Task: estimate the r2SCAN, static, by perturbation theory result for Ta$_6$Sr$_3$Si$_4$O$_{26}$ (space group #189).
Answer: max. static d$_{eff}$ (all polarizations parallel) 0.59 pm/V and powder-averaged static SHG coefficient 0.406 pm/V

Task: estimate the r2SCAN, static, by perturbation theory result for Ti$_2$ErNaO$_6$ (space group #26).
Answer: max. static d$_{eff}$ (all polarizations parallel) 17.20 pm/V and powder-averaged static SHG coefficient 8.53 pm/V